Calculated properties

cubic YB12(110)/monoclinic InNbO4(110) junction / r2SCAN+rVV10 (remark: this method failed a lab check: work of separation) / work of separation: 2.43 J m⁻²
Rh(111) on KMgF3(110) (cubic perovskite structure) / r2SCAN+rVV10 (remark: this method failed a lab check: a work of adhesion's change between two substrates) / work of separation: 0.59 J m⁻² / adhesion work (no more than twice the surface energy of the metal): 0.59 J m⁻² / contact angle (CA): 141 degrees
cubic CuBr(110)/orthorhombic AlGaN2(100) [wurtzite (11-20)] junction / r2SCAN+rVV10 / work of separation: 0.88 J m⁻² / shortest film–substrate distance: 1.92 Å / interface dipole: -0.06 eV
Pt(001)–Pt-terminated PtCoO2(0001) (delafossite structure) interface / r2SCAN+rVV10 / work of separation: 5.22 J m⁻² / adhesion work (no more than twice the surface energy of the metal): 5.00 J m⁻² / contact angle (CA): 0 degrees / interfacial distance: 2.27 Å
Co(0001)–MoSi2(001) (molybdenum disilicide structure) interface / r2SCAN+rVV10 (remark: this method failed its lab check) / work of separation: 4.01 J m⁻² / adhesion work (no more than twice the surface energy of the metal): 4.01 J m⁻² / contact angle (CA): 55 degrees
cubic Cs2SnCl6(100)/orthorhombic GeAsSe(001) junction / r2SCAN+rVV10 / work of separation: 0.16 J m⁻² / shortest film–substrate distance: 3.47 Å / interface dipole: -0.38 eV
tetragonal YSi2(101)/trigonal Ce2N2Se(01-11) junction / r2SCAN+rVV10 (remark: this method failed a lab check: work of separation) / work of separation: 1.65 J m⁻²
cubic NdZn(110)/tetragonal CuAlTe2(110) junction / r2SCAN+rVV10 (remark: this method failed a lab check: work of separation) / work of separation: 1.34 J m⁻²